When an extra Sc atom in amorphous sp²-bonded BN (mean over cells' lowest sites) is calculated with PBEsol on r2SCAN geometries (remark: not checked against measurements; the glass is a bond-switching model; charge or spin leaves the guest in some cells; the guest binds to a flaw of the glass in some cells; this method may prefer other sites; inside a band), the (+3/+2) triple donor level above the valence band is -1.03 eV.